PBEsol+D3 run on RbAgH2Cl4 (I222, #23) finished: calculated lowest direct bandgap = 3.509 eV